Simulation summary

At the HSE06 on r2SCAN+rVV10 geometries level, a freestanding HfO$_2$ membrane with (010) faces and 6 cation layers, derived from the monoclinic P21/c polymorph (NH groups replacing surface oxygen one for one, 1 per 26 Å² on each face) (remark: not checked against measurements) shows a surface energy γ (mean of both faces, relative to the crystal and free NH3 and H2O at 0 K) of 2.06 J m-2, an excess energy over the bulk monoclinic (P21/c) polymorph and free NH$_3$ and H$_2$O molecules at 0 K of 565.8 meV per cation and a ΔE$_{rxn}$ of the bare slab with NH$_3$, evolving H$_2$O, per O exchanged for NH (negative if exothermic) of 1.041 eV. According to LDA on r2SCAN+rVV10 geometries, a polar o-phase (Pca21) ZrO$_2$ (010) film with 6 layers of metal ions and vacuum on both sides (polar axis ∥ c, biaxial strain ε = +3%, uncapped) (remark: not checked against measurements; it may have no barrier to the lower form; only metastable) has a surface energy γ (mean of both faces, relative to the equally strained crystal) of 1.75 J m-2, an excess energy over the strain-free bulk monoclinic polymorph (P21/c) of 672.0 meV per cation and a magnitude of the vacuum potential step across the slab of 0.00 eV. At the one-shot HSE06 on r2SCAN+rVV10 orbitals and geometries level, a polar o-phase (Pca21) Hf$_{0.5}$Zr$_{0.5}$O$_2$ (101) film with 8 layers of metal ions and vacuum on both sides (polar axis c, Hf and Zr in alternate planes, with 1 × (O replaced by N on the positive face and H⁺ added on the negative face) per 37 Å² cell) (remark: not checked against measurements) shows a surface energy γ (mean of both faces, relative to the crystal and free NH3 and H2O at 0 K) of 1.90 J m-2, an excess energy over the bulk monoclinic (P21/c) polymorph and free NH$_3$ and H$_2$O molecules at 0 K of 612.2 meV per cation, a polymorph energy of the bulk from which the slab was cut, measured from the monoclinic (P21/c) bulk of 66.1 meV per cation and an energy of reaction of NH$_3$ with the clean slab to give surface charges and H$_2$O, per charge pair (negative if downhill) of 0.454 eV.